Relaxed structures from a DFT study of Cd on Si's site at the 90° Shockley partial in Si (Fd-3m)

They can include metastable forms and reference structures, such as a clean host or a free molecule. Learned potentials proposed many of the starting structures, and made any amorphous part.

The defect in the dipole's cell (CdSi575), relaxed in r2SCAN with forces of up to 0.14 eV/Å left:
576
Lattice="18.8602 -18.9094 0.0129 21.0645 18.9094 -0.0214 0 0 15.3992" pbc="T T T"
Si 19.636 -16.152 0.019
Si 21.825 -15.352 0.016
Si 15.063 -13.002 0.014
Si 21.728 -12.995 0.012
Si 17.284 -12.208 0.014
Si 23.91 -12.152 0.014
Si 10.536 -9.868 0.013
Si 17.256 -9.843 0.008
Si 8.262 -5.884 0.011
Si 15.086 -5.909 0.018
Si 21.754 -5.892 0.003
Si 28.348 -5.93 0.02
Si 28.391 -3.585 0.028
Si 8.187 -3.51 0
Si 15.175 -3.539 0.008
Si 21.86 -3.533 0.005
Si 3.682 -2.757 0.021
Si 17.444 -2.75 0.001
Si 24.095 -2.746 -0.001
Si 17.742 -0.399 0.013
Si 1.081 0.395 0.03
Si 34.012 2.701 0.014
Si 7.335 2.792 0.003
Si 20.26 2.753 0.005
Si 13.743 2.892 0.017
Si 29.33 3.431 0.045
Si 22.51 3.548 0.005
Si 36.22 3.543 0.005
Si 15.952 3.604 0.008
Si 29.356 5.828 0.02
Si 16.014 5.939 0.01
Si 22.616 5.906 0.004
Si 31.602 6.64 -0.002
Si 18.224 6.71 0.004
Si 24.861 6.68 0.007
Si 24.892 9.047 0.004
Si 11.642 9.061 -0.008
Si 18.249 9.056 0.006
Si 13.848 9.823 0.026
Si 20.456 9.849 0
Si 27.127 9.829 0.015
Si 20.423 12.205 -0.003
Si 27.105 12.204 0.002
Si 16.022 12.937 -0.012
Si 22.632 12.995 -0.004
Si 22.538 15.354 -0.006
Si 18.105 16.131 -0.011
Si 3.348 -0.397 0.082
Si 7.629 0.429 0.072
Si 13.828 12.156 0.058
Si 30.603 -2.856 0.155
Si 13.35 0.609 0.264
Si 31.138 -0.613 0.659
Si 11.135 0.616 1.255
Si 33.339 -0.617 1.658
Si 20.625 -9.838 1.767
Si 11.724 -3.428 1.807
Si 10.575 2.867 1.76
Si 16.316 -16.154 1.943
Si 18.518 -15.347 1.943
Si 18.406 -12.991 1.94
Si 25.014 -12.953 1.924
Si 13.885 -12.268 1.937
Si 20.608 -12.18 1.928
Si 13.876 -9.873 1.916
Si 27.18 -9.816 1.909
Si 16.119 -9.093 1.943
Si 29.401 -9.097 1.928
Si 9.43 -9.043 1.944
Si 22.803 -9.029 1.913
Si 29.401 -6.777 1.933
Si 22.847 -6.676 1.924
Si 9.439 -6.638 1.931
Si 18.436 -5.909 1.938
Si 25.061 -5.901 1.92
Si 11.692 -5.828 1.871
Si 4.835 -3.534 1.95
Si 18.527 -3.537 1.933
Si 25.151 -3.548 1.925
Si 33.751 -2.905 1.926
Si 14.063 -2.707 1.91
Si 20.78 -2.743 1.928
Si 21.052 -0.391 1.91
Si 27.617 -0.425 1.883
Si 23.325 0.398 1.862
Si 37.707 0.397 1.914
Si 23.622 2.746 1.917
Si 4.068 2.767 1.938
Si 16.967 2.754 1.938
Si 32.726 3.378 1.929
Si 19.193 3.546 1.934
Si 25.916 3.494 1.915
Si 6.22 3.613 1.905
Si 12.71 3.728 1.921
Si 32.711 5.793 1.918
Si 19.296 5.902 1.93
Si 25.987 5.87 1.921
Si 12.732 6.036 1.931
Si 14.947 6.738 1.935
Si 21.52 6.698 1.928
Si 8.334 6.771 1.862
Si 28.266 9.029 1.939
Si 14.954 9.065 1.946
Si 21.555 9.058 1.927
Si 17.153 9.846 1.93
Si 23.78 9.846 1.927
Si 17.119 12.189 1.927
Si 23.757 12.211 1.924
Si 19.311 12.988 1.923
Si 25.98 13.009 1.927
Si 19.212 15.338 1.915
Si 21.398 16.142 1.917
Si 21.08 18.501 1.927
Si 16.189 -6.711 1.956
Si 31.594 -6.014 2.021
Si 27.367 -2.782 1.954
Si 7.059 -2.705 1.957
Si 14.531 -0.377 2.01
Si 4.476 0.418 2.003
Si 16.749 0.399 1.963
Si 30.38 2.644 2.029
Si 28.249 6.63 1.961
Si 31.576 -3.69 2.089
Si 6.79 -0.337 2.107
Si 29.813 0.338 2.321
Si 11.234 -0.343 3.463
Si 34.239 0.315 3.678
Si 9.464 3.685 3.694
Si 26.069 -9.067 3.838
Si 12.781 -9.039 3.847
Si 26.092 -6.739 3.849
Si 12.8 -6.638 3.825
Si 10.662 -2.651 3.754
Si 24.117 -2.714 3.848
Si 24.317 -0.372 3.824
Si 36.561 -0.421 3.785
Si 1.101 0.407 3.847
Si 26.53 0.388 3.775
Si 33.961 2.672 3.83
Si 13.684 2.78 3.827
Si 22.525 3.542 3.845
Si 36.178 3.486 3.838
Si 22.628 5.906 3.847
Si 9.443 6.01 3.764
Si 24.875 6.684 3.844
Si 24.91 9.06 3.846
Si 20.414 12.194 3.848
Si 27.148 12.252 3.847
Si 22.622 12.985 3.847
Si 22.52 15.341 3.841
Si 18.109 16.143 3.839
Si 19.641 -16.143 3.87
Si 21.821 -15.323 3.871
Si 15.016 -13.075 3.86
Si 21.714 -12.963 3.864
Si 17.22 -12.294 3.863
Si 23.912 -12.184 3.857
Si 17.135 -9.98 3.862
Si 10.55 -9.873 3.864
Si 23.861 -9.842 3.854
Cd 19.455 -9.047 3.858
Si 19.631 -6.529 3.855
Si 28.309 -6.04 3.853
Si 15.065 -5.881 3.864
Si 8.325 -5.804 3.865
Si 21.821 -5.814 3.854
Si 28.334 -3.732 3.863
Si 34.818 -3.614 3.88
Si 15.135 -3.502 3.87
Si 21.902 -3.479 3.851
Si 8.312 -3.388 3.855
Si 3.656 -2.766 3.865
Si 17.429 -2.753 3.867
Si 3.333 -0.405 3.871
Si 17.729 -0.398 3.922
Si 13.431 0.422 3.901
Si 19.999 0.396 3.871
Si 20.274 2.749 3.854
Si 26.994 2.711 3.876
Si 7.289 2.896 3.857
Si 15.9 3.553 3.857
Si 29.356 5.823 3.916
Si 15.991 5.905 3.859
Si 31.607 6.633 3.855
Si 18.206 6.688 3.852
Si 11.637 6.773 3.851
Si 18.237 9.038 3.85
Si 11.637 9.092 3.858
Si 13.856 9.815 3.877
Si 20.445 9.838 3.852
Si 27.149 9.86 3.855
Si 13.842 12.137 3.91
Si 16.02 12.953 3.862
Si 30.468 -2.872 4.025
Si 29.327 3.426 3.979
Si 7.701 0.606 4.123
Si 29.912 -0.621 4.529
Si 9.906 0.608 5.122
Si 27.699 -0.61 5.522
Si 10.442 2.852 5.627
Si 11.714 -3.438 5.738
Si 33.411 -0.441 5.718
Si 37.694 0.388 5.706
Si 8.348 6.751 5.714
Si 21.102 18.508 5.743
Si 16.291 -16.164 5.788
Si 18.501 -15.362 5.796
Si 18.396 -13.004 5.792
Si 25.012 -12.939 5.795
Si 13.93 -12.22 5.786
Si 20.6 -12.196 5.802
Si 13.898 -9.842 5.785
Si 27.187 -9.825 5.755
Si 16.137 -9.078 5.781
Si 29.395 -9.066 5.791
Si 9.429 -9.049 5.789
Si 22.786 -9.048 5.795
Si 16.204 -6.706 5.763
Si 22.826 -6.699 5.787
Si 29.397 -6.744 5.801
Si 9.437 -6.648 5.786
Si 31.602 -6.005 5.843
Si 18.448 -5.907 5.778
Si 25.037 -5.936 5.779
Si 11.686 -5.836 5.762
Si 4.819 -3.552 5.78
Si 25.099 -3.599 5.779
Si 18.541 -3.54 5.787
Si 27.307 -2.893 5.77
Si 33.705 -2.801 5.786
Si 7.028 -2.708 5.771
Si 14.023 -2.701 5.816
Si 20.792 -2.743 5.78
Si 21.069 -0.392 5.793
Si 4.316 0.412 5.821
Si 16.591 0.404 5.844
Si 23.309 0.411 5.773
Si 16.955 2.748 5.782
Si 4.071 2.779 5.781
Si 23.602 2.759 5.782
Si 19.189 3.539 5.776
Si 25.876 3.53 5.781
Si 32.851 3.499 5.788
Si 6.229 3.635 5.801
Si 12.656 3.582 5.753
Si 12.7 5.928 5.761
Si 19.294 5.898 5.776
Si 25.972 5.896 5.78
Si 32.775 5.873 5.778
Si 14.912 6.694 5.783
Si 21.522 6.689 5.773
Si 28.227 6.665 5.81
Si 14.937 9.034 5.798
Si 21.555 9.049 5.773
Si 28.257 9.05 5.787
Si 17.144 9.815 5.776
Si 23.78 9.834 5.772
Si 17.122 12.156 5.772
Si 23.752 12.199 5.768
Si 19.307 12.986 5.771
Si 25.973 12.993 5.77
Si 19.216 15.344 5.766
Si 21.405 16.146 5.767
Si 31.58 -3.683 5.898
Si 6.525 -0.372 5.883
Si 14.268 -0.339 5.946
Si 30.629 2.674 5.892
Si 20.609 -9.857 5.953
Si 31.229 0.367 6.178
Si 9.813 -0.374 7.308
Si 26.78 0.334 7.538
Si 10.411 -2.682 7.595
Si 24.458 -0.405 7.64
Si 34.517 0.367 7.602
Si 9.461 3.676 7.586
Si 9.437 5.999 7.639
Si 19.636 -16.154 7.72
Si 21.826 -15.355 7.725
Si 15.064 -13.003 7.717
Si 21.729 -12.998 7.72
Si 17.284 -12.208 7.721
Si 23.91 -12.153 7.71
Si 10.537 -9.868 7.721
Si 17.256 -9.844 7.719
Si 23.912 -9.808 7.715
Si 12.769 -9.058 7.704
Si 26.119 -9.034 7.691
Si 12.822 -6.672 7.672
Si 19.527 -6.685 7.722
Si 26.136 -6.694 7.702
Si 8.262 -5.884 7.709
Si 15.086 -5.909 7.692
Si 21.753 -5.892 7.711
Si 28.347 -5.93 7.723
Si 28.391 -3.585 7.731
Si 34.81 -3.638 7.686
Si 8.187 -3.51 7.698
Si 15.175 -3.539 7.7
Si 21.86 -3.534 7.711
Si 3.682 -2.757 7.72
Si 17.445 -2.749 7.708
Si 24.094 -2.746 7.701
Si 17.742 -0.399 7.713
Si 36.725 -0.415 7.665
Si 1.082 0.394 7.731
Si 19.98 0.404 7.696
Si 27.023 2.694 7.668
Si 34.012 2.7 7.715
Si 7.335 2.792 7.7
Si 20.261 2.753 7.706
Si 13.743 2.892 7.715
Si 29.33 3.431 7.748
Si 22.51 3.548 7.706
Si 36.22 3.542 7.706
Si 15.952 3.603 7.705
Si 29.357 5.827 7.723
Si 16.014 5.939 7.707
Si 22.616 5.906 7.704
Si 31.602 6.64 7.701
Si 11.642 6.739 7.681
Si 18.224 6.71 7.702
Si 24.861 6.68 7.707
Si 24.892 9.046 7.703
Si 11.642 9.061 7.687
Si 18.249 9.056 7.703
Si 13.848 9.823 7.723
Si 20.456 9.849 7.698
Si 27.127 9.829 7.714
Si 20.423 12.204 7.696
Si 27.105 12.204 7.701
Si 16.022 12.937 7.689
Si 22.632 12.995 7.695
Si 22.538 15.354 7.693
Si 18.105 16.13 7.69
Si 19.479 -9.047 7.787
Si 3.349 -0.398 7.78
Si 7.628 0.429 7.771
Si 13.828 12.156 7.757
Si 30.603 -2.856 7.858
Si 13.35 0.609 7.961
Si 31.138 -0.612 8.363
Si 11.135 0.615 8.953
Si 33.341 -0.609 9.363
Si 11.723 -3.427 9.504
Si 10.576 2.866 9.458
Si 16.321 -16.15 9.643
Si 18.522 -15.348 9.646
Si 18.417 -12.992 9.642
Si 25.017 -12.955 9.62
Si 13.891 -12.259 9.639
Si 20.622 -12.197 9.641
Si 13.884 -9.866 9.631
Si 27.197 -9.819 9.61
Si 16.124 -9.067 9.641
Si 29.413 -9.096 9.627
Si 9.423 -9.042 9.646
Si 22.805 -9.035 9.635
Si 29.406 -6.777 9.633
Si 16.17 -6.689 9.639
Si 22.839 -6.685 9.634
Si 9.438 -6.638 9.629
Si 18.414 -5.899 9.639
Si 25.055 -5.905 9.625
Si 11.693 -5.826 9.566
Si 25.145 -3.553 9.628
Si 4.836 -3.535 9.649
Si 18.52 -3.535 9.642
Si 33.752 -2.898 9.629
Si 14.062 -2.707 9.605
Si 20.772 -2.745 9.63
Si 21.049 -0.394 9.614
Si 27.614 -0.427 9.584
Si 23.321 0.394 9.563
Si 37.709 0.4 9.615
Si 23.62 2.743 9.619
Si 4.075 2.754 9.637
Si 16.966 2.758 9.636
Si 32.73 3.382 9.631
Si 19.192 3.549 9.633
Si 25.913 3.492 9.616
Si 6.223 3.61 9.605
Si 12.711 3.727 9.62
Si 32.716 5.798 9.622
Si 19.296 5.903 9.628
Si 25.985 5.868 9.622
Si 12.732 6.035 9.629
Si 14.948 6.737 9.633
Si 21.52 6.699 9.628
Si 8.338 6.768 9.561
Si 28.261 9.028 9.639
Si 14.955 9.064 9.642
Si 21.554 9.059 9.626
Si 17.154 9.845 9.628
Si 23.779 9.847 9.625
Si 17.119 12.188 9.627
Si 23.757 12.211 9.623
Si 19.311 12.986 9.622
Si 25.981 13.009 9.626
Si 19.212 15.337 9.615
Si 21.398 16.141 9.616
Si 21.081 18.499 9.627
Si 20.599 -9.841 9.674
Si 31.598 -6.013 9.721
Si 27.362 -2.784 9.657
Si 7.061 -2.707 9.656
Si 14.531 -0.377 9.707
Si 4.481 0.409 9.702
Si 16.747 0.404 9.661
Si 30.382 2.645 9.732
Si 28.246 6.629 9.661
Si 31.579 -3.689 9.791
Si 6.794 -0.341 9.807
Si 29.811 0.338 10.023
Si 11.234 -0.344 11.162
Si 34.252 0.334 11.379
Si 9.468 3.682 11.394
Si 26.094 -9.067 11.538
Si 12.77 -9.034 11.547
Si 26.098 -6.739 11.549
Si 12.794 -6.634 11.525
Si 24.079 -2.755 11.547
Si 10.663 -2.651 11.453
Si 24.297 -0.401 11.523
Si 36.565 -0.42 11.485
Si 1.103 0.402 11.547
Si 26.515 0.371 11.475
Si 33.983 2.7 11.529
Si 13.684 2.779 11.527
Si 22.523 3.543 11.544
Si 36.207 3.529 11.537
Si 22.627 5.906 11.547
Si 9.447 6.007 11.463
Si 24.873 6.685 11.544
Si 18.237 9.038 11.55
Si 24.906 9.06 11.545
Si 20.414 12.194 11.548
Si 27.148 12.253 11.547
Si 22.621 12.984 11.546
Si 22.52 15.34 11.541
Si 18.11 16.143 11.538
Si 19.644 -16.149 11.57
Si 21.83 -15.347 11.571
Si 15.058 -13.014 11.559
Si 21.731 -12.997 11.564
Si 17.282 -12.216 11.562
Si 23.92 -12.19 11.557
Si 10.541 -9.873 11.563
Si 17.255 -9.851 11.56
Si 23.895 -9.846 11.554
Si 19.477 -9.053 11.558
Si 19.522 -6.693 11.556
Si 28.313 -6.039 11.553
Si 15.057 -5.873 11.564
Si 21.747 -5.898 11.554
Si 8.326 -5.805 11.564
Si 28.335 -3.732 11.562
Si 34.82 -3.614 11.58
Si 15.13 -3.495 11.569
Si 21.852 -3.544 11.551
Si 8.314 -3.39 11.554
Si 3.656 -2.769 11.565
Si 17.421 -2.737 11.566
Si 3.335 -0.409 11.571
Si 17.724 -0.388 11.621
Si 13.432 0.42 11.6
Si 19.996 0.401 11.571
Si 26.984 2.699 11.576
Si 20.272 2.752 11.554
Si 7.293 2.894 11.556
Si 15.899 3.553 11.556
Si 29.352 5.82 11.616
Si 15.991 5.905 11.559
Si 31.603 6.632 11.555
Si 18.206 6.688 11.552
Si 11.64 6.771 11.551
Si 11.648 9.09 11.557
Si 13.863 9.814 11.577
Si 20.445 9.838 11.551
Si 27.145 9.86 11.555
Si 13.846 12.136 11.609
Si 16.023 12.954 11.562
Si 30.469 -2.871 11.725
Si 29.321 3.421 11.68
Si 7.703 0.603 11.823
Si 29.91 -0.62 12.23
Si 9.907 0.606 12.824
Si 27.697 -0.613 13.221
Si 10.443 2.851 13.328
Si 20.588 -9.852 13.446
Si 11.713 -3.437 13.44
Si 33.415 -0.433 13.413
Si 37.696 0.392 13.404
Si 8.353 6.748 13.413
Si 21.102 18.508 13.443
Si 16.296 -16.159 13.487
Si 18.504 -15.36 13.492
Si 18.406 -13.001 13.489
Si 25.016 -12.941 13.498
Si 13.934 -12.21 13.483
Si 20.613 -12.207 13.486
Si 13.906 -9.834 13.469
Si 27.206 -9.828 13.452
Si 16.142 -9.053 13.482
Si 22.795 -9.053 13.476
Si 29.409 -9.066 13.49
Si 9.421 -9.049 13.487
Si 16.183 -6.684 13.479
Si 22.821 -6.707 13.477
Si 29.403 -6.744 13.499
Si 9.437 -6.647 13.487
Si 31.607 -6.003 13.542
Si 18.425 -5.897 13.477
Si 25.032 -5.94 13.473
Si 11.687 -5.835 13.466
Si 4.82 -3.552 13.481
Si 25.094 -3.604 13.476
Si 18.534 -3.538 13.476
Si 27.303 -2.895 13.466
Si 33.707 -2.796 13.483
Si 7.03 -2.71 13.471
Si 14.023 -2.701 13.521
Si 20.785 -2.745 13.477
Si 21.067 -0.396 13.488
Si 4.32 0.404 13.522
Si 16.588 0.409 13.544
Si 23.305 0.407 13.471
Si 4.079 2.767 13.482
Si 16.954 2.752 13.484
Si 23.6 2.757 13.479
Si 19.188 3.542 13.475
Si 25.873 3.529 13.48
Si 32.855 3.504 13.486
Si 6.233 3.632 13.5
Si 12.657 3.581 13.454
Si 12.701 5.926 13.462
Si 19.294 5.9 13.476
Si 25.969 5.894 13.479
Si 32.779 5.878 13.474
Si 14.913 6.693 13.485
Si 21.522 6.69 13.473
Si 28.224 6.664 13.509
Si 14.938 9.033 13.501
Si 28.252 9.05 13.485
Si 21.554 9.05 13.473
Si 17.145 9.814 13.477
Si 23.779 9.835 13.473
Si 17.123 12.155 13.472
Si 23.752 12.199 13.468
Si 19.307 12.986 13.471
Si 25.974 12.993 13.47
Si 19.217 15.343 13.466
Si 21.404 16.145 13.467
Si 31.583 -3.681 13.596
Si 6.528 -0.376 13.583
Si 14.267 -0.338 13.648
Si 30.632 2.677 13.588
Si 31.231 0.369 13.875
Si 9.814 -0.374 15.01
Si 26.78 0.334 15.237
Si 19.479 -9.047 15.336
Si 10.411 -2.682 15.297
Si 24.458 -0.405 15.337
Si 34.517 0.367 15.302
Si 9.461 3.676 15.287
Si 9.437 5.999 15.342
Si 23.916 -9.808 15.396
Si 12.769 -9.058 15.391
Si 26.122 -9.034 15.375
Si 12.822 -6.672 15.378
Si 19.527 -6.684 15.399
Si 26.137 -6.694 15.395
Si 34.81 -3.638 15.382
Si 36.725 -0.415 15.362
Si 19.98 0.404 15.392
Si 27.024 2.695 15.365
Si 11.642 6.739 15.382
